We ran DFT (r2SCAN) on Ga substituting for Sn in Hf6MnSn2 (P-62m) (1 in 6) and found that its density of states N(E) averaged over approximately EF ± 0.4 eV is 0.801 states/eV per atom. When a 2D form of MnAsS4 is calculated with BEEF-vdW, the density of states N(E) averaged over approximately EF ± 0.4 eV is 0.249 states/eV per atom, the spin polarization near EF is -26.28 % and the largest atomic spin magnetic moment is 2.527 Bohr magnetons. When Ba3ScTi2O9 (P-3m1) is calculated with vdW-DF2 (remark: doubtful: a missing or small moment may come from starting with too little spin, or none), the density of states N(E) averaged over approximately EF ± 0.4 eV is 0.553 states/eV per atom and the largest atomic spin magnetic moment is 0.000 Bohr magnetons. When the point defect P_S (site 2 of 3) in trigonal SnTaS3Se (P3m1) (1 in 12) is calculated with rev-vdW-DF2, the density of states N(E) averaged over approximately EF ± 0.4 eV is 0.383 states/eV per atom. When Ga substituting for Cu in B2 PdCu (Pm-3m) (12.5% Ga) is calculated with DFT (PBEsol), the density of states N(E) averaged over approximately EF ± 0.4 eV is 0.482 states/eV per atom. We ran DFT-LDA on the point defect Ge_i[0] in trigonal Si3CGe2 (P3m1) (24-atom cell) (remark: doubtful: the cells may differ in a second way, such as a distortion that only some of them made, so their differences needn't come from the stated change) and found that its density of states N(E) averaged over approximately EF ± 0.4 eV is 0.255 states/eV per atom. We ran DFT (r2SCAN) on the point defect C_O in infinite-layer NiLaO2 (1 in 16) (remark: doubtful) and found that its density of states N(E) averaged over approximately EF ± 0.4 eV is 0.128 states/eV per atom, its spin polarization near EF is -37.70 %, its total spin magnetic moment of the cell is 2.323 Bohr magnetons and its largest atomic spin magnetic moment is 0.958 Bohr magnetons. We ran rMS-RPBEl on tetragonal Al2TiHf (P4/mmm) and found that its density of states N(E) averaged over approximately EF ± 0.4 eV is 0.766 states/eV per atom. We ran DFT (PBEsol) on Cd substituting for Ag in SrMg4AgZn2 (R-3m) (1 in 4) and found that its density of states N(E) averaged over approximately EF ± 0.4 eV is 0.425 states/eV per atom. We ran DFT (PBEsol) on a neutral Cu vacancy in Sc2PdCu (Fm-3m) (32-atom cell) and found that its density of states N(E) averaged over approximately EF ± 0.4 eV is 0.793 states/eV per atom. We ran hybrid DFT (HSE06) on the point defect As_Ge in tetragonal tungsten digermanide (I4/mmm) (1 in 18) and found that its density of states N(E) averaged over approximately EF ± 0.4 eV is 0.173 states/eV per atom. When the point defect Vac_N[0] in trigonal Ga2Sc4CN (P-3m1) (32-atom cell) is calculated with DFT (r2SCAN), the density of states N(E) averaged over approximately EF ± 0.4 eV is 0.445 states/eV per atom. We ran HISS on the point defect Cd_Si in C40 titanium disilicide (P6_222) (16.7% Cd) and found that its density of states N(E) averaged over approximately EF ± 0.4 eV is 0.438 states/eV per atom. When the point defect Vac_Sn[0] in half-Heusler SnPtMg (24-atom cell) is calculated with optB86b-vdW (remark: doubtful), the density of states N(E) averaged over approximately EF ± 0.4 eV is 0.469 states/eV per atom. When Pt substituting for Ir in TiIrCoAl (F-43m) (1 in 8) is calculated with r2SCAN+rVV10, the density of states N(E) averaged over approximately EF ± 0.4 eV is 0.304 states/eV per atom, the spin polarization near EF is 96.96 %, the total spin magnetic moment of the cell is 9 Bohr magnetons and the largest atomic spin magnetic moment is 1.354 Bohr magnetons. When trigonal Ni5Ru2Ge2Si2 (P3m1) is calculated with TPSS, the density of states N(E) averaged over approximately EF ± 0.4 eV is 0.581 states/eV per atom. When the point defect B_i[0] in hexagonal TiLaGe3 (P6_3/mmc) (30-atom cell) is calculated with DFT (PBEsol), the density of states N(E) averaged over approximately EF ± 0.4 eV is 0.405 states/eV per atom. We ran optB88-vdW on the point defect N_P[0] in trigonal V4CP2N (P-3m1) (32-atom cell) and found that its density of states N(E) averaged over approximately EF ± 0.4 eV is 0.647 states/eV per atom. We ran hybrid DFT (HSE06) on In substituting for Pd (next to 8 Pd and 3 Te) in Pd8GaTe2 (P-1) (1 in 24) and found that its density of states N(E) averaged over approximately EF ± 0.4 eV is 0.314 states/eV per atom. When tetragonal Al4Mn5Ta (P4/mmm) is calculated with DFT (r2SCAN) (remark: doubtful: the cells may be in different spin or electronic states, so their differences needn't come from the stated change), the density of states N(E) averaged over approximately EF ± 0.4 eV is 0.602 states/eV per atom and the spin polarization near EF is -41.65 %. When orthorhombic Cu4Ca2GeAs3 (C222) is calculated with DFT (PBEsol), the density of states N(E) averaged over approximately EF ± 0.4 eV is 0.274 states/eV per atom. We ran BEEF-vdW on LaAg3Al (I4mm) and found that its density of states N(E) averaged over approximately EF ± 0.4 eV is 0.755 states/eV per atom. We ran DFT-LDA on the point defect Cd_Ru in orthorhombic ruthenium dinitride (Pnnm) (1 in 8) and found that its density of states N(E) averaged over approximately EF ± 0.4 eV is 0.430 states/eV per atom. We ran r2SCAN+SOC on the point defect Vac_Nb[0] in rhombohedral NbTa5N3 (R3) (36-atom cell) and found that its density of states N(E) averaged over approximately EF ± 0.4 eV is 0.390 states/eV per atom. When the point defect Pb_Mo (next to 8 Ge and 2 Si) in tetragonal MoGeSi (P4/mmm) (1 in 8) is calculated with DFT (PBEsol), the density of states N(E) averaged over approximately EF ± 0.4 eV is 0.355 states/eV per atom. When the point defect N_Te (site 2 of 2) in mitrofanovite Pt3Te4 (1 in 16) is calculated with DFT (PBEsol), the density of states N(E) averaged over approximately EF ± 0.4 eV is 0.361 states/eV per atom. We ran DFT (PBEsol) on the point defect Vac_Ga[0] (10-fold site) in hexagonal Ga9Co2Ba (P6/mmm) (24-atom cell) and found that its density of states N(E) averaged over approximately EF ± 0.4 eV is 0.358 states/eV per atom. We ran HISS on Bi substituting for Te (site 5 of 7) in HfZr3SeTe7 (Pm) (1 in 14) and found that its density of states N(E) averaged over approximately EF ± 0.4 eV is 0.159 states/eV per atom. We ran HISS on monoclinic In5AlCo8Mn2 (P2/m) and found that its density of states N(E) averaged over approximately EF ± 0.4 eV is 0.271 states/eV per atom, its spin polarization near EF is -32.25 % and its largest atomic spin magnetic moment is 4.180 Bohr magnetons. When tetragonal Al4Cu2Ni (I4/mmm) is calculated with r2SCAN+rVV10, the density of states N(E) averaged over approximately EF ± 0.4 eV is 0.230 states/eV per atom. We ran OFR2 on monoclinic Ga5N2As2Sb (Cm) and found that its density of states N(E) averaged over approximately EF ± 0.4 eV is 0.094 states/eV per atom. When the point defect Ag_Zr in cubic zirconium(III) nitride (1 in 27) is calculated with HISS, the density of states N(E) averaged over approximately EF ± 0.4 eV is 0.224 states/eV per atom.